Computed values

When Cs2SnICl5 (I4mm) is calculated with DFT (PBE) (remark: doubtful: the cell and its end members may not have kept one structure), the energy relative to the composition-weighted average of Cs2SnI6 and Cs2SnCl6 in their Fm-3m forms is 11.12 meV per atom.